zinc-blende ZnSe (F-43m), substitutional gallium on the zinc site, 1 of 16 replaced by DFT-LDA (remark: doubtful) -> total spin moment m$_{s}$ of the cell 0.920 Bohr magnetons
GeSi5N8 (Pm), C substituting for N (site 3 of 8), 1 in 16 by PBE+D3 (remark: doubtful) -> total spin moment m$_{s}$ of the cell 1 Bohr magnetons
Si$_{3}$Se$_{2}$O$_{4}$ (C2), substitutional antimony on the silicon site (4-fold site), 1 of 9 replaced by PBE+D3(BJ) (remark: doubtful) -> total spin moment m$_{s}$ of the cell 0.333 Bohr magnetons, largest atomic spin magnetic moment 0.084 Bohr magnetons
MgZn2Se3 (P3m1), B substituting for Zn (site 2 of 2), 1 in 8 by GGA-PBEsol (remark: doubtful: the moment doesn't fit the electron count, so bands are partly filled on this k-mesh) -> total spin moment m$_{s}$ of the cell 0.665 Bohr magnetons, largest atomic spin magnetic moment 0.113 Bohr magnetons
Ca$_{3}$PCl$_{3}$ (Pm-3m), substitutional germanium on the phosphorus site, 1 of 4 replaced by revTPSS -> total spin moment m$_{s}$ of the cell 1 Bohr magnetons, largest atomic spin magnetic moment 0.287 Bohr magnetons
rhodochrosite (manganous carbonate) (R-3c, #167), neutral C monovacancy, calculated in a cell of 40 atoms by LDA+U -> total spin moment m$_{s}$ of the cell 2.001 Bohr magnetons, largest atomic spin magnetic moment 4.606 Bohr magnetons
wurtzite AlN (P63mc), neutral N interstitial, under -0.5% of biaxial strain in the (0001) plane, 36-atom cell by GGA-PBEsol -> total spin moment m$_{s}$ of the cell 1 Bohr magnetons, largest atomic spin magnetic moment 0.399 Bohr magnetons
hexagonal TiBaO$_{3}$ (P6$_{3}$/mmc), substitutional iron on the titanium site (site 2 of 2), 1 of 6 replaced by DFT-LDA -> total spin moment m$_{s}$ of the cell 2.001 Bohr magnetons, largest atomic spin magnetic moment 1.716 Bohr magnetons